We ran DFT (LDA) on the (0001) face of trigonal SnO2 (space group P3221, No. 154) (slab thickness = 10.6 Å) and found that its surface energy γ is 0.94 J/m2.
We ran PET-MAD-S 1.6+D3(BJ) (machine-learned potential) on the (11-20) face of rhombohedral TiSiC2 (space group R3m, No. 160) (slab thickness = 7.9 Å) and found that its surface energy γ is 2.37 J/m2.
We ran WC on the (010) face of monoclinic Sb4Se3Te3 (space group C2/m, No. 12) (slab thickness = 4.2 Å) (remark: doubtful: it includes the strain energy of another functional's geometry) and found that its surface energy γ is 0.34 J/m2.
We ran DFT-r2SCAN on the (010) face of orthorhombic ZnCdMg2O4 (space group Amm2, No. 38) (slab thickness = 8.0 Å) and found that its surface energy γ is 3.03 J/m2.
When the (11-20) face of rhombohedral LaOF (slab thickness = 8.0 Å) is calculated with DFT-PBEsol, the surface energy γ is 0.86 J/m2.
When the (001) face of tetragonal MoIn2O6 (space group P42/mnm, No. 136) (slab thickness = 4.8 Å) is calculated with DFT-PBE, the surface energy γ is 1.30 J/m2.
When the (110) face of cubic SrB6 (space group Pm-3m, No. 221) (slab thickness = 8.9 Å) is calculated with SCAN (remark: doubtful: it includes the strain energy of another functional's geometry), the surface energy γ is 3.08 J/m2.
We ran DFT-PBEsol on the (100) face of orthorhombic Zn3Mg2Te5 (space group Imm2, No. 44) (slab thickness = 4.4 Å) and found that its surface energy γ is 0.29 J/m2.
We ran PBE+D3 on the (11-20) face of 2H-GaSb (slab thickness = 6.4 Å) (remark: doubtful: it includes the strain energy of another functional's geometry) and found that its surface energy γ is 0.56 J/m2.
When the (010) face of oP10-FeB4 (slab thickness = 7.9 Å) is calculated with DFT-PBE (remark: doubtful: it includes the strain energy of another functional's geometry), the surface energy γ is 3.53 J/m2.
When the (001) face of cubic NiAsSe (space group P213, No. 198) (slab thickness = 11.8 Å) is calculated with DFT-r2SCAN (remark: doubtful: it includes the strain energy of another functional's geometry), the surface energy γ is 0.55 J/m2.
When the (0001) face of alpha-quartz SiO2 (slab thickness = 9.1 Å) is calculated with DFT-PBEsol, the surface energy γ is 2.34 J/m2. Experimentally, SiO2 (quartz, P3121) has a mean surface energy of 0.78 J/m² (powder).
We ran DFT-PBE on the (111) face of L12 FePd3 (slab thickness = 6.7 Å) and found that its surface energy γ is 1.44 J/m2.
When the (010) face of orthorhombic TiZrSi2 (space group Pmc21, No. 26) (slab thickness = 5.2 Å) is calculated with DFT-PBE, the surface energy γ is 2.25 J/m2.
We ran PET-MAD-S 1.6 (machine-learned potential) on the (010) face of monoclinic Zn3MgS3Se (space group Cm, No. 8) (slab thickness = 3.9 Å) and found that its surface energy γ is 0.42 J/m2.
We ran MACE-MPA-0 (machine-learned potential) on the (11-20) face of rhombohedral SnMgSSe (space group R3m, No. 160) (slab thickness = 7.8 Å) and found that its surface energy γ is 0.26 J/m2.
When the (10-10) surface of PdAu (space group R-3m) (4.1 Å film) is calculated with EAM (force field), the surface energy γ is 1.38 J/m2.
We ran DFT-PBEsol on the (10-10) face of InN (slab thickness = 6.1 Å) and found that its surface energy γ is 1.28 J/m2.
When the (10-10) face of hexagonal PtTe (space group P63/mmc, No. 194) (slab thickness = 14.6 Å) is calculated with PET-OMat-S (machine-learned potential), the surface energy γ is 0.32 J/m2.
When the (010) face of orthorhombic MgGeP2 (space group Pna21, No. 33) (slab thickness = 4.1 Å) is calculated with DFT-r2SCAN, the surface energy γ is 0.64 J/m2.
When the (11-20) face of rhombohedral InB3P2Sb2 (space group R3m, No. 160) (slab thickness = 3.7 Å) is calculated with PET-OMat-S (machine-learned potential), the surface energy γ is 0.49 J/m2.
We ran PET-MAD-S 1.6 (machine-learned potential) on the (100) face of orthorhombic PdTiSi2 (space group Pmn21, No. 31) (slab thickness = 7.8 Å) and found that its surface energy γ is 1.41 J/m2.
When the (10-11) surface of SrAl2Si2 (space group P-3m1) (9.7 Å film) is calculated with DFT-PBEsol, the surface energy γ is 0.65 J/m2.
We ran DFT-PBE on the (001) face of monoclinic PtPdTe2 (space group C2/m, No. 12) (slab thickness = 6.8 Å) and found that its surface energy γ is 0.52 J/m2.
When the (10-10) face of trigonal HgTe (space group P3221, No. 154) (slab thickness = 9.6 Å) is calculated with WC (remark: doubtful: it includes the strain energy of another functional's geometry), the surface energy γ is 0.49 J/m2.
When the (100) face of orthorhombic NiTaSi2 (space group Pmn21, No. 31) (slab thickness = 6.1 Å) is calculated with DFT-PBEsol (remark: doubtful: it includes the strain energy of another functional's geometry), the surface energy γ is 1.58 J/m2.
When the (11-20) face of rhombohedral Ga2In2PAs3 (space group R3m, No. 160) (slab thickness = 10.2 Å) is calculated with DFT-PBE (remark: doubtful: it includes the strain energy of another functional's geometry), the surface energy γ is 0.42 J/m2.
We ran DFT-PBE on the (110) surface of rock-salt LaSe (space group Fm-3m) (10.6 Å film) (remark: doubtful: it includes the strain energy of another functional's geometry) and found that its surface energy γ is 0.83 J/m2.
We ran DFT-PBE on the (010) face of orthorhombic NiIrSi2 (space group Pmc21, No. 26) (slab thickness = 12.0 Å) and found that its surface energy γ is 2.59 J/m2.
We ran DFT-r2SCAN on the (110) face of tetragonal TiHf2C3 (space group I4/mmm, No. 139) (slab thickness = 11.3 Å) and found that its surface energy γ is 1.75 J/m2.
When the (11-20) face of hcp Y (slab thickness = 3.6 Å) is calculated with DFT-PBEsol, the surface energy γ is 1.20 J/m2.
We ran DFT-r2SCAN on the (111) surface of cuprite-type Ag2O (space group Pn-3m) (8.0 Å film) and found that its surface energy γ is 0.66 J/m2.